Calculated properties

We ran r2SCAN on HSE06 geometries on the C_Al defect in alpha-Al2O3 (charge +3, spin 1, about C1 symmetry, nucleus: Al with 6 O at 1.84 to 2.03 Å, 2.0 Å from the atom with the most spin) and found that its aluminum-27 nuclear quadrupole coupling eQV_zz/h is 4.75 MHz and its site spin magnetisation (Voronoi-cell integration) is -0.011 electrons.